Calculations on K2Th2SnTe6 (C2/m) with r2SCAN+rVV10 yield a mean Bader charge (K) of 0.80 e, a mean Bader charge (Th) of 2.05 e, a mean Bader charge (Sn) of 0.77 e and a mean Bader charge (Te) of -1.08 e.

With r2SCAN, we obtain for Sc6FeZn5 (Immm) a log moment slope with log volume of 2.68 and a hydrostatic bulk modulus of 79.5 GPa.

Calculations on YMnNiP2 (I-4m2) with r2SCAN yield a magnetic moment of 0.0 μB per atom.

With r2SCAN, we obtain for CaMgAg2 (P4/mmm) a theoretical band gap of 0.0 eV.

With r2SCAN, we obtain for Li4Tm3YSe8 (R-3m) a hole mass (in the ab plane) of 1.7 m_e and a hole mass (along c) of 0.37 m_e.

With r2SCAN+rVV10, we obtain for Rb2LiInAs2 (Ibam) a distance to the next valence band of 0.11 eV.

Calculations on Ca2RuPtN (P4/mmm) with r2SCAN yield a states at the Fermi level of 0.39 per eV per atom.

With r2SCAN, we obtain for NaPt2S3 (P6_3mc) a cohesive energy with spin-orbit coupling of 4.08 eV/atom.

With r2SCAN, we obtain for CaMg14Al (Amm2) a permittivity at 633 nm (ε1) of -28 and a permittivity at 633 nm (ε2) of 10.

With r2SCAN, we obtain for Cu5AlSi2 (Pbam) a wavelength (dip in reflectance) of 400 nm and a reflectance (dip in reflectance) of 46 %.

With r2SCAN, we obtain for Nb5Ru6Ge (Immm) a mean Bader basin volume (Nb) of 13.1 Å³, a mean Bader basin volume (Ru) of 17.6 Å³ and a mean Bader basin volume (Ge) of 13.4 Å³.

With r2SCAN, we obtain for Rh5Ge2Si (Pbam) a resistivity times mean free path along worst axis of 28.9 ×10⁻¹⁶ Ω m².

With r2SCAN, we obtain for Zr4MnBi (Pnma) a states at the Fermi level of 0.57 per eV per atom.

Calculations on Hf4TiPd (P4/mmm) with r2SCAN (remark: metallic, and in good metals electrons carry most of the heat) yield a bulk over shear modulus of 3.59, a longitudinal sound speed of 3.50 km/s, a transverse sound speed of 1.58 km/s, a mean sound speed of 1.78 km/s, a Debye temperature of 195 K and a minimum lattice thermal conductivity of 0.50 W/(m K).

With r2SCAN, we obtain for Ta2OsB2 (P4/mnc) a formation energy of -0.7 eV per atom.

Calculations on TaNbCSe2 (P3m1) with r2SCAN+rVV10 yield a wavelength (dip in reflectance) of 510 nm and a reflectance (dip in reflectance) of 33 %.

With r2SCAN+rVV10, we obtain for CsCe2CuS4 (Cmcm) a band centre from the valence band top (filled shells, Cu 3d) of -2.51 eV, an electrons per atom (filled shells, S 3p) of 4.8 and a band centre from the valence band top (filled shells, S 3p) of -3.48 eV.

Calculations on Al2TeS2 (I4_1md) with r2SCAN+rVV10 yield a distance to the next valence band of 0.02 eV.

With r2SCAN, we obtain for SnAs2O7 (P2_1/c) a hole mass (along a) of 6.0 m_e and a hole mass (normal to the ab plane) of 31 m_e.

With r2SCAN+rVV10, we obtain for Co3RhTe8 (C2/m) an elastic constant (C11) of 54.9 GPa, an elastic constant (C12) of 31.9 GPa, an elastic constant (C13) of 31.7 GPa, an elastic constant (C22) of 129 GPa, an elastic constant (C23) of 54.1 GPa and an elastic constant (C33) of 129 GPa.

Calculations on Ti4V2Mo5 (P-1) with r2SCAN yield a volume of 15 Å³ per atom.

With r2SCAN, we obtain for Mn2Pd3In (Cmmm) a states at the Fermi level per eV per atom of its element (Mn 3d) of 0.19, a states at the Fermi level per eV per atom of its element (Pd 4d) of 0.14, a states at the Fermi level per eV per atom of its element (In 5s) of 0.074 and a states at the Fermi level per eV per atom of its element (In 5p) of 0.39.

With r2SCAN, we obtain for Mg3CuGe2 (Pnma) a states at the Fermi level of 0.33 per eV per atom.

With r2SCAN+rVV10, we obtain for Cs3La2AcS6 (C2/m) a mean Bader charge (Cs) of 0.79 e, a mean Bader charge (La) of 1.93 e, a mean Bader charge (Ac) of 2.06 e and a mean Bader charge (S) of -1.38 e.